First-principles data

crystal  symmetry  theory  result
Y6Au5Sn  Cmmm  r²SCAN  mean Bader basin volume (Y) 15.9 Å³; mean Bader basin volume (Au) 31.1 Å³; mean Bader basin volume (Sn) 33.1 Å³
C₁₂H₁₂AuClF₆N₃P  P-1  r2SCAN+rVV10  mean Bader basin volume (N) 11.3 Å³; mean Bader basin volume (H) 6.0 Å³; mean Bader basin volume (Au) 18.4 Å³; mean Bader basin volume (C) 9.6 Å³; mean Bader basin volume (P) 2.1 Å³; mean Bader basin volume (Cl) 30.6 Å³